First-principles data

crystal; symmetry; case; theory; polycrystalline longitudinal elastic wave velocity vl [km/s]; transverse sound velocity vt of the polycrystalline aggregate [km/s]; Debye temperature from elastic constants [K]
HgBeS2; #160; +3.6% uniaxial strain along [0001]; GGA-PBEsol; 4.258; 2.290; 283.3